bilayer of a-Al2O3 on top of a-SiO2, O atom (bonded to 1 Si at 1.73 Å and 2 Al at 1.83 to 1.85 Å; 4.2 Å from the defect's centre; 1.3 Å into the amorphous Al2O3 from the interface) at an O vacancy with added H (charge -1; 1.2 Å into the amorphous Al2O3 from the interface) in a stack by HSE06 ΔSCF (remark: atoms' shifts narrowly missed their lab check; one small model of the interface; atoms move off their sites) -> E_B − ⟨E_B⟩ for O 1s (average taken inside the amorphous Al2O3 without the defect) -0.47 eV
interstitial O in amorphous InGaZnO4 of low density (5.24 g/cm³), Fermi level at the conduction band minimum, against ½O2 by HSE06 (remark: a learned potential made the glass; not checked against measurements, and a related check on crystals missed) -> site-to-site standard deviation of the formation energy in charge state 0 0.19 eV, site-to-site standard deviation of the formation energy in charge state -2 0.43 eV
Na and Ga co-doped wurtzite ZnO (25% and 25% of cation sites, respectively), zero external stress, random alloy modelled by one Zn24Na12Ga12O48 SQS by HSE06 (remark: not checked against measurements) -> κ_⊥ (static, perpendicular to c, fixed strain) 9.25, static dielectric constant parallel to c at constant strain, ε_∥^S 8.85
AlCl3/AlN(0001) with NH2 and NH3 on the top-layer Al atoms in a 3:1 ratio, adsorbed without dissociation, 1.00/nm² by r²SCAN+rVV10 (remark: the slab has an unscreened polarization field) -> net charge of the adsorbed species by Bader partitioning 0.08 e, vacuum-level change caused by the adsorbate 2.75 eV
Al in place of one Si atom 3.4 Å below the Si/Ti-terminated TiSi(210) surface, axes b < c < a by rev-vdW-DF2 -> vertical position of Al above the clean surface's outermost atoms -3.34 Å, Al off-centering distance 0.05 Å, shortest Al–Si distance 2.41 Å, shortest Al–Ti distance 2.58 Å, Bader net atomic charge Q(Al) 0.21 e, maximum host-atom displacement 0.10 Å
gas-phase silylation TS for RhCl(PF3)2 + Si2H6 → Rh(SiH3)(PF3)2 + SiH3Cl, step 2 of 2 on the singlet surface by ωB97X-D3(BJ) -> distance between the Si and Cl atoms that become bonded in the reaction 2.19 Å, Mayer bond order of the new Si–Cl bond made by the reaction 0.79
gaseous SeOCl, name: chlorooxoselenium by PBE0-D3(BJ)//ωB97X-D3(BJ) (remark: not checked against measurements) -> vertical IP 9.76 eV, adiabatic ionization potential 9.63 eV, electron affinity at the fixed neutral geometry 1.71 eV
dissociation step *CHCO → *CH + *CO on the (111) facet of Mo by harmonic transition-state theory on optB88-vdW//rev-vdW-DF2 (remark: the same calculation in rev-vdW-DF2 missed its lab check on barriers) -> log10 k_f(200 °C) in s⁻¹ 8.2, log10 k_f(300 °C) in s⁻¹ 9.1, log10 k_f(400 °C) in s⁻¹ 9.7, log10 of the reverse rate constant in s⁻¹ at 300 °C, per site at unit coverages 9.7
tungsten, cobalt–vacancy pair (V_W–Co_W), at the energy minimum of the migration path by r2SCAN (remark: the same calculation in PBEsol missed its lab check) -> V_rel -8.8 Å3
O vacancy near the interface of HfO2/SiO2 on the Si(110) substrate, 1.0 Å into the amorphous SiO2 from interface 2, the first interface of SiO2 with HfO2, at a site bonded to 2 Hf + 1 Si by r2SCAN (remark: one site in one model; one charge is only metastable; the same calculation in HSE06 missed its lab check) -> defect level (+1/0) above E_V of silicon -0.55 eV
ZrO2 (polar orthorhombic Pca2₁) doped with Sc on 18.8% of the cation sublattice and charge-balanced by vacancies on 4.69% of O sites, zero external stress, random alloy modelled by one Zr26Sc6O61 SQS by r²SCAN+rVV10 (remark: not checked against measurements; a more distorted form of the stress-free polar phase is lower) -> lattice parameter a 5.204 Å, unit-cell dimension along the b axis 5.059 Å, unit-cell dimension along the c axis 5.108 Å
non-crystalline Si3N4 with 4.3 surface NH2 and 4.3 surface NH per square nanometer, reaction N-H* + MoO2Cl2 → N-MoO2Cl* + HCl at a full inhibitor layer of pivalic acid (bound by tBuCOOH + NH2* → C5H9O2* + NH3; 3.4 per nm²), surface cell area 1.16 nm², p = 10 Pa by transition-state theory on r²SCAN+rVV10 (remark: not checked against measurements; from a constrained structure, not a true saddle; its edge-sharing tetrahedra may be unusually reactive; one patch of a glass that a learned potential made; the slab has a lower form; with estimated vibrations) -> lg(A/s⁻¹) for the forward reaction of the adsorbed reactant, T = 400 °C 12.4, log10 of the rate constant from the adsorbed state in s⁻¹ at 400 °C -12.3